crystal, system, theory, remark, "Bader atomic charge of the Ir atom taking part in the reaction, at the transition state [e]", "Bader atomic charge of the C atom taking part in the reaction, at the transition state [e]", "Bader atomic charge of the H atom taking part in the reaction, at the transition state [e]"
Ir(111) (clean surface), "reaction HfCp(NMe2)3 → C11H22HfN3* + H* (by C-H scission; HfCp(NMe2)3 = (cyclopentadienyl)tris(dimethylamido)hafnium), cell footprint 1.02 nm²", r2SCAN+rVV10, crowded by its periodic images, 0.05, -0.36, 0.03